## (110) surface of copper, initially bare, with 8.4 chlorine atoms added per square nanometer, recoil ejection of Cu from the surface, kick along the outward normal to the Cu atom, which has 7 Cu-Cu and 2 Cu-Cl bonds to the surface and lies 1.82 Å below the highest atom, 0.72 nm² cell at 0 K, one trajectory after a recoil of 6.24 eV, the departing fragment being the kicked atoms with any ligands that hung on them, less any that have broken away
r²SCAN molecular dynamics results
local magnetic moment of the ejected fragment (atomic spheres) at 105.14 fs: 0.00 Bohr magnetons
local magnetic moment of the ejected fragment (atomic spheres) at 131.29 fs: 0.00 Bohr magnetons
local magnetic moment of the ejected fragment (atomic spheres) at 162.55 fs: 0.00 Bohr magnetons

## fluorinated monoclinic HfO2(001), with 7.6 bridging F per nm², recoil ejection of Hf from the surface, kick 25° from the outward normal at a random open azimuth to the Hf atom, which has 4 Hf-O and 2 Hf-F bonds to the surface and lies 1.13 Å below the highest atom, 1.06 nm² cell at 0 K, one trajectory after a recoil of 30.67 eV, the departing fragment being the kicked atoms with any ligands that hung on them, less any that have broken away
r²SCAN molecular dynamics results
remark: may be off, as the trajectory didn't conserve energy well
local magnetic moment of the ejected fragment (atomic spheres) at 288.87 fs: 0.00 Bohr magnetons
local magnetic moment of the ejected fragment (atomic spheres) at 322.61 fs: 0.00 Bohr magnetons
local magnetic moment of the ejected fragment (atomic spheres) at 375.05 fs: 0.00 Bohr magnetons